Computed values

GaOPSe3 [P1] by r2SCAN → electron DOS effective mass 2.2 m_e, effective density of states for electrons at T = 300 K 8.4e+19 cm⁻³, energy distance from the lowest conduction band to the next 0.44 eV, m_h 1.4 m_e, valence band DOS mass 2.6 m_e, effective density of states in the valence band at 300 K 1.1e+20 cm⁻³
PbFCl-type europium oxide chloride [P4/nmm] by r2SCAN → plasma frequency 0.42 eV, r.m.s. Fermi speed 0.77 ×10⁵ m/s, ρ·λ 243 ×10⁻¹⁶ Ω m², lowest plasma frequency ω_p 0.07 eV, largest intraband plasma frequency 0.52 eV, resistivity scaling figure of merit ρλ for the best axis 164 ×10⁻¹⁶ Ω m²
AsBiY2 [R-3m] by r2SCAN+rVV10 → B_0 71 GPa
Sr3Al4 [Cmcm] by r2SCAN → ε″ (interband, 0.5 eV) 67, ε″ (interband, 0.75 eV) 37, ε″ (interband, 1 eV) 22, ε″ (interband, 1.25 eV) 24, ε″ (interband, 1.5 eV) 24, ε″ (interband, 2 eV) 16
CoInLa2Sn [P4/mmm] by r2SCAN → reflection dip wavelength λ_dip 650 nm, reflectance at the local minimum of the reflection spectrum 49 %
In3Ga2Sn3 [Immm] by r2SCAN → maximum ρλ over the transport axes 9.35 ×10⁻¹⁶ Ω m²
TlBC4N4 [I41/a] by r2SCAN → per-atom electron population of the occupied Tl(6s) states 2.0, normalized first moment of the occupied Tl 6s projected density of states about the VBM -1.33 eV, per-atom electron population of the occupied Tl(6p) states 0.4, normalized first moment of the occupied Tl 6p projected density of states about the VBM -2.55 eV, per-atom electron population of the occupied B(2p) states 2.3, normalized first moment of the occupied B 2p projected density of states about the VBM -5.64 eV
MgSn4As5 [P3m1] by r2SCAN+rVV10 → minimum Mg–As interatomic distance 2.47 angstrom, minimum Sn–As interatomic distance 2.52 angstrom
Br6Na2Th [Pnnm] by r2SCAN+rVV10 → electron DOS effective mass 26 m_e, effective density of states for electrons at T = 300 K 3.4e+21 cm⁻³, energy distance from the lowest conduction band to the next 0.00 eV, m_h 4.5 m_e, valence band DOS mass 5.4 m_e, effective density of states in the valence band at 300 K 3.2e+20 cm⁻³
Rb2YOs3O12 [R-3m] by HSE06 → calculated bandgap energy 0.00 eV
Ba2PPt6Zn [R-3m] by r2SCAN → minimum Pt–P interatomic distance 2.36 angstrom, minimum Pt–Zn interatomic distance 2.57 angstrom, minimum Ba–Pt interatomic distance 3.35 angstrom
Br6CsDySn [P312] by r2SCAN+rVV10 → atomic volume 40.9 Å³ per atom
Ni2PdPt [P4/mmm] by r2SCAN → interband ε_2 averaged over 800–2500 nm 39
AuNiPtZn3Zr3 [P-6] by r2SCAN → ε″ (interband, 0.5 eV) 83, ε″ (interband, 0.75 eV) 29, ε″ (interband, 1 eV) 25, ε″ (interband, 1.25 eV) 20, ε″ (interband, 1.5 eV) 24, ε″ (interband, 2 eV) 30
Ag13In2 [P-1] by r2SCAN → nearest-neighbour Ag–Ag distance 2.87 angstrom, minimum Ag–In interatomic distance 2.90 angstrom
CoIr5V4 [P4/mmm] by r2SCAN → maximum ρλ over the transport axes 13.9 ×10⁻¹⁶ Ω m², transport spin polarization 7 %
V6GaP [Pm-3] by r2SCAN → plasma frequency 3.46 eV, r.m.s. Fermi speed 2.34 ×10⁵ m/s, ρ·λ 10.5 ×10⁻¹⁶ Ω m², transport spin polarization -6 %
Co5Al3 [Cmmm] by r2SCAN → atomic volume 11.4 Å³ per atom
CaCoIr [Imma] by r2SCAN → unscreened plasma energy of the conduction electrons 4.45 eV, minimum Drude plasma frequency over polarization directions 3.65 eV, position of the lowest plasmon resonance 11.70 eV, LSPR quality factor −ε′/ε″ (λ = 633 nm) 0.13, solar absorptance of an opaque sample 40 %, T_vis of a 10 nm film 21 %
ordered Rb0.5Na0.5O2 [P-1] by r2SCAN → conduction-band effective mass 9° off the ac-plane normal 3.5 m_e, electron effective mass m_e* at 26° from a 4.0 m_e, effective mass of electrons at an angle of 4° to [101] 19 m_e
GeIr2Sb [Pmc21] by r2SCAN (remark: metallic, and in good metals electrons carry most of the heat) → κ_el at 300 K from the Wiedemann–Franz relation 37 W/m-K, K/μ 2.18, v_l 4.48 km s⁻¹, transverse elastic wave velocity v_t 2.39 km s⁻¹, v_m 2.67 km s⁻¹, T_D 307 K, minimum lattice thermal conductivity 0.77 W/m-K
Br6PbTl2Zn [P1] by r2SCAN+rVV10 → lead electric field gradient (V_zz) 23.7 ×10²¹ V/m², η_Q(Pb) 0.20, zinc electric field gradient (V_zz) 0.98 ×10²¹ V/m², η_Q(Zn) 0.51, Zn quadrupolar coupling magnitude 2.90 MHz, highest ν_NQR(Zn) 0.832 MHz
PbSe2 [Pnnm] by r2SCAN+rVV10 → effective mass of holes in the b direction 0.19 m_e, m_h* (∥ a) 1.3 m_e, c-axis hole effective mass 1.8 m_e
K2MnS6U2 [C2/m] by r2SCAN+rVV10 → net magnetization 0.82 μ_B/atom